Simulation summary

Task: estimate the TASK result for a near-interface V_Ga at the Al2O3/In0.5Ga0.5As(001) interface, As-terminated (2.4 Å into the In0.5Ga0.5As from interface 2, the lower As-terminated (001) face of In0.5Ga0.5As against Al2O3, at a site bonded to 4 As) (remark: one site in one model; a metastable level in HSE06; not converged with the cell's size; the same calculation in HSE06 missed its lab check).
Answer: -2/-3 CTL relative to the In0.5Ga0.5As VBM 0.41 eV